Compound & Space group & System & Functional & Spin population summed over all Hf atoms [electrons] & Spin population summed over all O atoms [electrons] & Spin population summed over all Si atoms [electrons] \\
\hline
monoclinic hafnium oxide & P21/c, No. 14 & Si atom occupying a Hf lattice site paired with the O vacancy, S = 1/2 center of charge -1 and roughly C1 symmetry, on the O site coordinated by 3 Hf at 2.08 Å on average & DD-PBE0 on HSE06 geometries & 0.22 & 0.27 & 0.51 \\